Computed values

| crystal | space group | system | theory | cell volume per atom [Å^3/atom] |
|---|---|---|---|---|
| ordered Zr0.2Hf0.8N | Immm, No. 71 | - | PET-OMAD-S (machine-learned potential) | 11.5 |
| wurtzite SiGe | P63mc | +2% biaxial strain in the (0001) plane | GFN1-xTB (tight binding) | 23.9 |